{"formula": "Sc-Rh-Pt-Ga compound Sc4Rh2PtGa", "sg": "R-3m", "case": "neutral vacant Sc site (Vac_Sc) (14-fold site), 32-site supercell, all Δμ = 0 relative to the elemental phases", "xc": "PET-OMat-S (machine-learned potential)", "formation energy [eV]": 1.88}
{"formula": "vanadium oxide (V2O5)", "sg": "Cc", "case": "neutral vacant O site (Va_O) (site 5 of 5), in the vanadium-rich limit, using a cell of 28 atoms", "xc": "HSE06 hybrid DFT", "remark": "doubtful: it includes the strain energy of another functional's geometry", "formation energy [eV]": -2.31}
{"formula": "GaPOS3", "sg": "P1", "case": "neutral vacant Ga site (Vac_Ga), 36-site supercell, all Δμ = 0 relative to the elemental phases", "xc": "r2SCAN meta-GGA", "formation energy [eV]": 4.74}
{"formula": "yttrium tin antimonide (Y2Sn3Sb)", "sg": "I41/amd", "case": "neutral vacant Y site (Vac_Y), 24-site supercell, all Δμ = 0 relative to the elemental phases", "xc": "HSE06 hybrid DFT", "remark": "doubtful: it includes the strain energy of another functional's geometry", "formation energy [eV]": 3.82}
{"formula": "indium gallium antimonide (InGa3Sb4)", "sg": "Pm", "case": "neutral vacant Sb site (Vac_Sb) (site 2 of 4), 32-site supercell, all Δμ = 0 relative to the elemental phases", "xc": "HSE06 hybrid DFT", "remark": "doubtful: it includes the strain energy of another functional's geometry", "formation energy [eV]": 3.20}
{"formula": "Li2TeI6", "case": "neutral Li-on-Te antisite in a sheet, 63-atom cell, from the pure elements", "xc": "DFT-LDA", "remark": "doubtful: it includes the strain energy of another functional's geometry", "formation energy [eV]": 0.76}
{"formula": "La7Bi2SbN2", "sg": "I4/mmm", "case": "neutral O interstitial, 24-atom cell, from the pure elements", "xc": "GGA-PBEsol", "formation energy [eV]": -4.00}
{"formula": "In2Ga3P2Sb3", "sg": "Cm", "case": "neutral P vacancy (next to 3 Ga and 1 In), 30-atom cell, from the pure elements", "xc": "SevenNet-0+D3(BJ) (machine-learned potential)", "formation energy [eV]": 1.16}